Computed values

pristine W(110), reaction Ru(EtCp)2 → Ru(EtCp)* + EtCp* (Ru(EtCp)2 = bis(ethylcyclopentadienyl)ruthenium) at a full inhibitor layer of butanethiol (bound by BuSH → C4H9* + S* + ½ H2; 2.7 per nm²), surface cell area 1.48 nm², p = 10 Pa / transition-state theory on r2SCAN+rVV10 (remark: not checked against measurements; a structure isn't fully relaxed; from a constrained structure, not a true saddle; the inhibitors move aside, over an unknown barrier; with estimated vibrations) / log10 of the first-order pre-exponential factor for reaction of the adsorbed species in s⁻¹ at 250 °C: 12.6 / log10 of the rate constant from the adsorbed state in s⁻¹ at 250 °C: -27.5
hafnium disilicide (Cmcm), vacancy-mediated Si self-diffusion jump, Si(4c) → Si(4c), d = 3.4 Å, jump vector (0, -0.2, -0.5) in units of a, b, c, shortest Si-Si distance 2.58 Å at the initial site and 2.39 Å at the final site, Si being the nearest neighbor at both / LAK + a wind-force scattering model (remark: the same calculation in r2SCAN missed its lab check; its sign is often wrong in transition metals) / K (= Z*_w·ρ, j ∥ jump direction, negative along the electron flow): -58 micro-ohm cm